First-principles data

With GGA-PBEsol, we obtain for a random distribution of Ge on the Cu sublattice of Cu [Fm-3m, No. 225] (5.8 for every 100 atomic sites of the perfect crystal) a typical distance from Ge to the nearest Ge of 3.33 Å, a typical distance from Ge to the nearest Cu of 2.51 Å and a typical distance from Cu to the nearest Cu of 2.51 Å.